First-principles data

C/Ir(100) (single adatom) / transition-state theory on PBEsol with r2SCAN+rVV10's prefactor (remark: the same calculation in r2SCAN+rVV10 missed its lab check on barriers) / hopping rate per path in the easiest direction at 25 °C: 7.5e-08 s⁻¹ / hopping rate per path in the easiest direction at 100 °C: 0.00078 s⁻¹ / hopping rate per path in the easiest direction at 250 °C: 29 s⁻¹ / hopping rate per path in the easiest direction at 400 °C: 9900 s⁻¹
isolated Mg adatom on a 1T-PtSe2 monolayer / transition-state theory on HSE06//r2SCAN+rVV10 with r2SCAN+rVV10's prefactor (remark: the same calculation in r2SCAN+rVV10 missed its lab check on barriers) / hopping rate per path in the easiest direction at 25 °C: 1.5e+09 s⁻¹ / hopping rate per path in the easiest direction at 100 °C: 7.9e+09 s⁻¹ / hopping rate per path in the easiest direction at 250 °C: 5.4e+10 s⁻¹ / hopping rate per path in the easiest direction at 400 °C: 1.6e+11 s⁻¹
Ti/Rh(110) (single adatom) / transition-state theory on PBEsol (remark: the same calculation in r2SCAN+rVV10 missed its lab check on barriers; the adatom is metastable, as it's lower once it enters or rearranges the surface; only a scale, as the barrier is under 3 kT) / hopping rate per path in the easiest direction at 100 °C: 1.1e+11 s⁻¹ / hopping rate per path in the easiest direction at 250 °C: 2.3e+11 s⁻¹ / hopping rate per path in the easiest direction at 400 °C: 3.6e+11 s⁻¹
Nb/Ag(111) (single adatom) / transition-state theory on RPBE with r2SCAN+rVV10's prefactor (remark: the same calculation in r2SCAN+rVV10 missed its lab check on barriers; only a scale, as the barrier is under 3 kT) / hopping rate per path in the easiest direction at 25 °C: 8.1e+11 s⁻¹ / hopping rate per path in the easiest direction at 100 °C: 9e+11 s⁻¹ / hopping rate per path in the easiest direction at 250 °C: 1e+12 s⁻¹ / hopping rate per path in the easiest direction at 400 °C: 1.1e+12 s⁻¹
Mg/Al(100) (single adatom) / transition-state theory on r2SCAN+rVV10 (remark: this method missed its lab check on barriers) / hopping rate per path in the easiest direction at 25 °C: 200000 s⁻¹ / hopping rate per path in the easiest direction at 100 °C: 6.6e+06 s⁻¹ / hopping rate per path in the easiest direction at 250 °C: 3.7e+08 s⁻¹ / hopping rate per path in the easiest direction at 400 °C: 3.4e+09 s⁻¹
adsorbed Cu monomer on Au(111) stretched biaxially by 3% / transition-state theory on r2SCAN+rVV10 (remark: not checked against measurements) / hopping rate per path in the easiest direction at 25 °C: 4.6e+10 s⁻¹ / hopping rate per path in the easiest direction at 100 °C: 1.1e+11 s⁻¹
one Co adatom on the Ti(0001) surface biaxially compressed by 3% / transition-state theory on RPBE with PBEsol's prefactor (remark: not checked against measurements; probably depends on the cell's size; functionals disagree on its spin; the clean slab's structure differs between functionals) / hopping rate per path in the easiest direction at 25 °C: 6.4e+08 s⁻¹ / hopping rate per path in the easiest direction at 100 °C: 3.4e+09 s⁻¹ / hopping rate per path in the easiest direction at 250 °C: 2.3e+10 s⁻¹ / hopping rate per path in the easiest direction at 400 °C: 6.6e+10 s⁻¹
Ti monomer on bare NiAl(110) / transition-state theory on RPBE with r2SCAN+rVV10's prefactor (remark: the same calculation in r2SCAN+rVV10 missed its lab check on barriers) / hopping rate per path in the easiest direction at 25 °C: 3e+06 s⁻¹ / hopping rate per path in the easiest direction at 100 °C: 6e+07 s⁻¹ / hopping rate per path in the easiest direction at 250 °C: 1.8e+09 s⁻¹ / hopping rate per path in the easiest direction at 400 °C: 1.2e+10 s⁻¹
Mg/Pd(111) (single adatom) / transition-state theory on PBEsol (remark: the same calculation in r2SCAN+rVV10 missed its lab check on barriers) / hopping rate per path in the easiest direction at 25 °C: 1e+11 s⁻¹
single Nb adatom on one-layer WSe2 / transition-state theory on HSE06//r2SCAN+rVV10 with r2SCAN+rVV10's prefactor (remark: the same calculation in r2SCAN+rVV10 missed its lab check on barriers; the adatom is metastable, as it's lower once it enters or rearranges the surface) / hopping rate per path in the easiest direction at 25 °C: 6e+06 s⁻¹ / hopping rate per path in the easiest direction at 100 °C: 1.1e+08 s⁻¹ / hopping rate per path in the easiest direction at 250 °C: 2.8e+09 s⁻¹ / hopping rate per path in the easiest direction at 400 °C: 1.7e+10 s⁻¹
single Na_ad on bare, dimerized Ge(100) (buckled, p(2×2)) / transition-state theory on PBEsol with r2SCAN+rVV10's prefactor (remark: the same calculation in r2SCAN+rVV10 missed its lab check on barriers; it lies within the top layers, so is no ordinary adatom; only a scale, as the barrier is under 3 kT) / hopping rate per path in the easiest direction at 100 °C: 1.1e+11 s⁻¹ / hopping rate per path in the easiest direction at 250 °C: 2.5e+11 s⁻¹ / hopping rate per path in the easiest direction at 400 °C: 3.9e+11 s⁻¹
isolated Na adatom on a 1T-ZrS2 monolayer / transition-state theory on r2SCAN+rVV10 (remark: this method missed its lab check on barriers; may depend on the cell and k-mesh) / hopping rate per path in the easiest direction at 25 °C: 1.1e+10 s⁻¹ / hopping rate per path in the easiest direction at 100 °C: 3.3e+10 s⁻¹ / hopping rate per path in the easiest direction at 250 °C: 1.2e+11 s⁻¹
Y/Ru(10-10) (single adatom) / transition-state theory on RPBE with PBEsol's prefactor (remark: the same calculation in r2SCAN+rVV10 missed its lab check on barriers; the program warned about an electronic state; the slab's magnetism may be an artefact; only a scale, as the barrier is under 3 kT) / hopping rate per path in the easiest direction at 250 °C: 9.5e+10 s⁻¹ / hopping rate per path in the easiest direction at 400 °C: 1.6e+11 s⁻¹
lone Zr adatom on bare anatase TiO2(101) / transition-state theory on PBEsol with r2SCAN+rVV10's prefactor (remark: the same calculation in r2SCAN+rVV10 missed its lab check on barriers; the adatom is metastable, as it's lower once it enters or rearranges the surface) / hopping rate per path in the easiest direction at 25 °C: 1.6e-18 s⁻¹ / hopping rate per path in the easiest direction at 100 °C: 2.1e-12 s⁻¹ / hopping rate per path in the easiest direction at 250 °C: 2e-05 s⁻¹ / hopping rate per path in the easiest direction at 400 °C: 0.15 s⁻¹
a single Si adatom on monolayer MoSe2 / transition-state theory on r2SCAN+rVV10 (remark: this method missed its lab check on barriers; the search for paths was incomplete; functionals disagree on its spin) / hopping rate per path in the easiest direction at 25 °C: 3.5e+08 s⁻¹ / hopping rate per path in the easiest direction at 100 °C: 1.7e+09 s⁻¹ / hopping rate per path in the easiest direction at 250 °C: 1e+10 s⁻¹ / hopping rate per path in the easiest direction at 400 °C: 2.9e+10 s⁻¹
In/W(100) (single adatom) / transition-state theory on PBEsol with r2SCAN+rVV10's prefactor (remark: the same calculation in r2SCAN+rVV10 missed its lab check on barriers) / hopping rate per path in the easiest direction at 25 °C: 0.045 s⁻¹ / hopping rate per path in the easiest direction at 100 °C: 28 s⁻¹ / hopping rate per path in the easiest direction at 250 °C: 44000 s⁻¹ / hopping rate per path in the easiest direction at 400 °C: 2.6e+06 s⁻¹